Simulation summary

K3AuS2 (space group R-3c), temperature: 30 by r2SCAN => lattice thermal conductivity along c at 30 K by the Boltzmann equation in r2SCAN 59.02 W/(m K)